Computed values

r2SCAN ΔSCF on HSE06 geometries predicts that a Si atom (bonded to 3 Si at 2.35 to 2.55 Å and 1 Ge at 2.47 Å; 2.1 Å from the defect's centre; 7.8 Å into the Si0.75Ge0.25 from the interface) at a Si vacancy (charge -2; 8.9 Å into the Si0.75Ge0.25 from the interface) in a stack of SiO₂/Si₀.₇₅Ge₀.₂₅(001) strained to Si (remark: atoms' shifts narrowly missed their lab check; one small model of the interface; the alloy is an ordered stand-in; the frozen core made Si's shifts 12% too large in test molecules) has a Si 2p XPS chemical shift relative to the average binding energy inside defect-free Si₀.₇₅Ge₀.₂₅ of -0.87 eV.
RPBE on r2SCAN geometries predicts that Pd on the C site in tantalum hemicarbide [P3̄m1, trigonal] (rich limits set by the pure elements or spontaneous vacancies, ignoring other compounds) (remark: not checked against measurements) has a defect formation energy of dissolved Pd, Ta-rich chemical potentials, bulk Pd reference of 4.69 eV and a defect formation energy of dissolved Pd, C-rich chemical potentials, bulk Pd reference of 6.68 eV.
r2SCAN on HSE06 geometries predicts that a C–C defect pair (C_N–C_N) in h-boron nitride [P6₃/mmc, hexagonal] (at the measured lattice, charge -1, spin 1/2, about C2v symmetry, nucleus: B with 2 N at 1.45 to 1.46 Å and 1 C at 1.50 Å, 1.5 Å from the atom with the most spin, mean of 2 alike) has a ¹¹B nuclear quadrupole coupling eQV_zz/h of 4.16 MHz and a ∫(ρ↑ − ρ↓) dV over the atom's Voronoi cell of 0.050 electrons.
one-shot HSE06 on r2SCAN+rVV10 orbitals and geometries predicts that a substrate-free HfO₂ film 6 cation layers thick, cut parallel to the (111) plane of the monoclinic P21/c crystal (bare, doped with 2 La for Hf and 1 O vacancy per 49 Å² cell, dopants in the outermost cation layer) (remark: not checked against measurements; the k-mesh can miss a band edge) has a vacuum level on the side nearer the dopants minus the valence band edge energy of 7.12 eV, an ionisation energy of the far face of 7.75 eV, an E_vac − E_CBM at the surface near the dopants of 1.54 eV, an electron affinity E_ea of the film face away from the dopants of 2.17 eV and a computed bandgap energy (counting any surface states) of 5.58 eV.
r2SCAN ΔSCF on HSE06 geometries predicts that an Al atom (bonded to 4 O at 1.75 to 1.99 Å; 3.8 Å from the defect's centre; 2.9 Å into the amorphous Al2O3 from the interface) at an O vacancy with added F (charge +1; 0.9 Å into the amorphous Al2O3 from the interface) in a stack of a-Al₂O₃/a-InGaZnO₄ stack (remark: atoms' shifts narrowly missed their lab check; one small model of the interface; includes a wider rearrangement of the stack; atoms move off their sites; the frozen core made Al's shifts 12% off in test molecules) has an Al 2p core-level shift (CLS) referenced to the same atom in the defect-free cell of 1.08 eV.
r2SCAN+rVV10 on rescaled rev-vdW-DF2 geometries gives atomic hydrogen incorporated interstitially just below the (100)-oriented Cu surface (the most weakly bound atom of an adsorbed layer of 15.4 H atoms/nm² (9 per cell), with the others left on the surface, most stable site up to 2.15 Å deep) (remark: the same calculation in rev-vdW-DF2 missed its lab check on pure metals; a host atom moved far off its site; metastable, as a structure with another adatom moved lies lower) an energy with respect to surface-adsorbed H of 0.05 eV.
rev-vdW-DF2 gives the loss of one H atom from adsorbed HCOOH to the Mo(321) surface, leaving COOH* and H*, at a CO precoverage of 9.0 per nm² (1.11 nm² cell) (remark: the layer has a lower arrangement that the search missed; the layer rearranges into a higher form than its reference, and a lower one may exist; the search may have missed a lower arrangement of the layer) a length of the breaking C-H bond in the transition state of 1.37 angstrom, an abs(ν_imag) at the TS, rigid slab of 229 cm-1, a net adsorbate charge at the transition state from Bader analysis of -0.64 e and a ZPE difference between transition state and initial state of -0.12 eV.
DD-r2SCAN predicts that a B–N defect pair (B_Si–N_Si) in silicon (net spin 0 μB at charge 0 and 1 μB at charge -1) (remark: such values missed their lab check) has an emission FWHM at 0 K for electron capture in charge state 0 of 0.10 eV and a spectral width of the emission at T = 0 K (h⁺ capture, initial q = -1) of 0.13 eV.
HSE06 (relaxed in HSE06) gives hydrogen interstitial defect in amorphous In-Ga-Zn oxide of metal composition In:Ga:Zn = 10:1:1 (177-atom sample no. 4, Fermi level at the conduction band minimum, against ½H2) (remark: a learned potential made the glass; the activation energy is too high, to judge by measurements) a formation plus migration energy for long-range diffusion, from the lowest-energy site, charge state +1 of -0.15 eV.
DD-RSH-CAM gives Re on the Zn site in zinc orthostannate [P4₁22, tetragonal] (on the 4a site with 6 O neighbours at a mean 2.13 Å) a distance between Re and its nearest neighbor O in the +2 charge state of 2.00 angstrom, a rhenium displacement from the lattice site in the +2 charge state of 0.08 angstrom, a distance between Re and its nearest neighbor O in the +1 charge state of 2.06 angstrom and a rhenium displacement from the lattice site in the +1 charge state of 0.10 angstrom.
optB88-vdW//rev-vdW-DF2 predicts that the reaction Ir(EtCp)(cod)* + O* → Ir(cyclo[CCH2CH2CHCHCH2CH2CH])(EtCp)* + OH* on Ir(100) (cod: 1,5-cyclooctadiene) (remark: the same calculation in rev-vdW-DF2 missed its lab check; a lower minimum lies just before the saddle) has a reaction barrier referenced to the separately adsorbed reactants of 1.82 eV.
rev-vdW-DF2//r2SCAN+rVV10 gives the reaction O-MoCl4* + H2O2 → O-MoCl3(OOH)* + HCl (co-reactant's ligand exchange; following O-H* + MoCl5 → O-MoCl4* + HCl; the grafted Mo is bonded to one O of the surface) on silanol-terminated SiO₂(101) in the α-cristobalite structure, α_OH = 4.9 OH/nm² (single silanols only) (1.63 nm² cell) (remark: not checked against measurements; other bonds change too) an energy of reaction between isolated reactants and isolated products of -0.06 eV, an energy change from separated reactants to products still adsorbed on the surface of -0.49 eV and a product desorption energy of 0.43 eV.